DFT results

1. Mg2PuIrO8 (Cmmm): r2SCAN meta-GGA nearest-neighbour Ir–O distance 1.87 Å, nearest-neighbour Pu–O distance 1.91 Å, nearest-neighbour Mg–O distance 2.02 Å
2. Rh$_{14}$ZnAl (P4/mmm, No. 123): r2SCAN meta-GGA d$_{NN}$(Rh–Rh) 2.67 Å, nearest-neighbour Rh–Al distance 2.68 Å, nearest-neighbour Rh–Zn distance 2.68 Å
3. PdGa$_{5}$ (P2$_{1}$/m, No. 11): r2SCAN meta-GGA nearest-neighbour Pd–Ga distance 2.53 Å, d$_{NN}$(Ga–Ga) 2.55 Å
4. IrGe$_{13}$Si$_{17}$P (Pm, No. 6): r2SCAN meta-GGA nearest-neighbour Si–P distance 2.28 Å, nearest-neighbour Ir–Si distance 2.29 Å, d$_{NN}$(Si–Si) 2.34 Å, nearest-neighbour Ge–Si distance 2.39 Å